First-principles data

monoclinic Ba₃Pt₇B₂ (C2/m) | DFT (r2SCAN) | mean density of states in a window of roughly ±0.4 eV centred on E_F 0.264 states/eV per atom
hexagonal CaZn₂Ga₃ (P6/mmm), Zn-site Al, substitution level 1/12 | DFT (PBEsol) | mean density of states in a window of roughly ±0.4 eV centred on E_F 0.349 states/eV per atom
orthorhombic Ba₃Ag₈ (Immm), Ag-site Pd (site 3 of 4), 6.25% Pd doping | r2SCAN+SOC | mean density of states in a window of roughly ±0.4 eV centred on E_F 0.352 states/eV per atom
trigonal HfNbWC₃ (P3m1) | DFT (PBEsol) | mean density of states in a window of roughly ±0.4 eV centred on E_F 0.344 states/eV per atom
La10Sn4O3 (I4/mmm), neutral La vacancy (site 3 of 4), 34-atom cell | r2SCAN+SOC | mean density of states in a window of roughly ±0.4 eV centred on E_F 0.794 states/eV per atom
hexagonal Nb₅Si₃ (P6₃/mcm), Si-site Cu, substitution level 1/12 | DFT (r2SCAN) | mean density of states in a window of roughly ±0.4 eV centred on E_F 0.608 states/eV per atom
cubic Cu₃SbSe₄ (P4̄3m), Se-site I, substitution level 1/16 | hybrid DFT (HSE06) | mean density of states in a window of roughly ±0.4 eV centred on E_F 0.176 states/eV per atom
orthorhombic IrNi₂CuAl₄ (Pmm2), neutral antisite Cu on the Ir sublattice (next to 8 Al, 3 Cu and 3 Ir), supercell size: 32 atoms | DFT (PBEsol) | mean density of states in a window of roughly ±0.4 eV centred on E_F 0.326 states/eV per atom
ScCu4In (F-43m), Ni substituting for Cu, 1 in 16 | DFT (r2SCAN) | mean density of states in a window of roughly ±0.4 eV centred on E_F 0.366 states/eV per atom
Hf3NbCN2 (Imm2), neutral Nb vacancy, 35-atom cell | DFT (r2SCAN) | mean density of states in a window of roughly ±0.4 eV centred on E_F 0.446 states/eV per atom
2H-NbS₂, Nb-site Y, substitution level 1/8 | r2SCAN+D3(BJ) (remark: doubtful: the cells may differ in a second way, such as a distortion that only some of them made, so their differences needn't come from the stated change) | mean density of states in a window of roughly ±0.4 eV centred on E_F 0.513 states/eV per atom
monoclinic BaCo₂O₃ (P2/m) | BEEF-vdW | mean density of states in a window of roughly ±0.4 eV centred on E_F 0.795 states/eV per atom | spin polarization near the Fermi level -68.31 % | maximum local spin moment 1.400 Bohr magnetons
hexagonal SrCaPt₈B₂ (P6/mmm) | PBEsol+SOC | mean density of states in a window of roughly ±0.4 eV centred on E_F 0.518 states/eV per atom
L12 TiPd₃ (Pm3̄m), Ti-site Na, 11.1% Na doping | rVV10 (remark: doubtful: the average over energy may be far from the value at the Fermi level itself, and can even change the other way) | mean density of states in a window of roughly ±0.4 eV centred on E_F 0.422 states/eV per atom
tetragonal Zr₃Au₂In (P4/mmm), neutral vacancy on the Zr sublattice (next to 4 Au, 4 In and 4 Zr), supercell size: 24 atoms | DFT (r2SCAN) | mean density of states in a window of roughly ±0.4 eV centred on E_F 0.906 states/eV per atom
tetragonal MnFe₄Pt₂Ni₃ (P4mm), Ni-site Cu (site 3 of 3), 16.7% Cu doping | DFT (r2SCAN) | mean density of states in a window of roughly ±0.4 eV centred on E_F 0.649 states/eV per atom | spin polarization near the Fermi level -56.81 % | net μ_spin per cell 37.14 Bohr magnetons | maximum local spin moment 3.706 Bohr magnetons
hexagonal MgYCu (P6̄2m) | DFT (PBEsol) | mean density of states in a window of roughly ±0.4 eV centred on E_F 0.847 states/eV per atom | Hill-averaged shear modulus G_H 23.30 GPa | polycrystalline Young's modulus (Hill) 62.44 GPa | C11 90.54 GPa | C12 45.57 GPa | C13 58.76 GPa
Ag7Zn2Ga2 (Imm2) | BLYP | mean density of states in a window of roughly ±0.4 eV centred on E_F 0.253 states/eV per atom
monoclinic Ga₅Al₇ (C2/m), neutral antisite Ga on the Al sublattice (next to 7 Al and 5 Ga), supercell size: 36 atoms | DFT (LDA) | mean density of states in a window of roughly ±0.4 eV centred on E_F 0.418 states/eV per atom
hexagonal Au₂Bi₃ (P6₃/mmc), Au-site In, substitution level 1/12 | HSE12s | mean density of states in a window of roughly ±0.4 eV centred on E_F 0.334 states/eV per atom
tetragonal Y₂AuCu₄Ga₃ (P4̄m2) | DFT (r2SCAN) | mean density of states in a window of roughly ±0.4 eV centred on E_F 0.493 states/eV per atom
tetragonal Mg₃La₄Ge (P4/mmm) | r2SCAN+SOC | mean density of states in a window of roughly ±0.4 eV centred on E_F 0.905 states/eV per atom
monoclinic HfTi₃N₄ (C2/m) | HSE12 | mean density of states in a window of roughly ±0.4 eV centred on E_F 0.309 states/eV per atom
tetragonal Pt₉Cu₂Ga (P4/mmm), neutral vacancy on the Cu sublattice, supercell size: 48 atoms | DFT (PBEsol) | mean density of states in a window of roughly ±0.4 eV centred on E_F 0.812 states/eV per atom
tetragonal Pd₂AgSn (P4/mmm) | hybrid DFT (HSE06) | mean density of states in a window of roughly ±0.4 eV centred on E_F 0.381 states/eV per atom
Ru3Pt2 (I4/mmm), neutral Pt vacancy, 25-atom cell | DFT (PBEsol) | mean density of states in a window of roughly ±0.4 eV centred on E_F 1.093 states/eV per atom
trigonal TaNbMo₅P₇ (P3m1) | DFT (r2SCAN) | mean density of states in a window of roughly ±0.4 eV centred on E_F 0.414 states/eV per atom
monoclinic TaWSi₄ (C2/m), neutral vacancy on the Si sublattice (next to 5 Si, 2 Ta and 3 W), supercell size: 36 atoms | r2SCAN+SOC | mean density of states in a window of roughly ±0.4 eV centred on E_F 0.301 states/eV per atom
tetragonal La₃Zn₂ (I4/mmm), La-site Hf (13-fold site), substitution level 1/15 | optB88-vdW | mean density of states in a window of roughly ±0.4 eV centred on E_F 0.930 states/eV per atom
rhombohedral Zr₂PdAl₃ (R3̄m), Zr-site vanadium, substitution level 1/8 | DFT (r2SCAN) | mean density of states in a window of roughly ±0.4 eV centred on E_F 0.544 states/eV per atom | spin polarization near the Fermi level -14.23 % | net μ_spin per cell 7.59 Bohr magnetons | maximum local spin moment 2.635 Bohr magnetons
Hf4Nb2Al3C3 (C2/c), neutral H interstitial, 24-atom cell | DFT (PBEsol) | mean density of states in a window of roughly ±0.4 eV centred on E_F 0.306 states/eV per atom
tetragonal Ta₃Nb₄CN₆ (I4mm), N-site O (site 3 of 6), 8.33% O doping | HSE12 | mean density of states in a window of roughly ±0.4 eV centred on E_F 0.276 states/eV per atom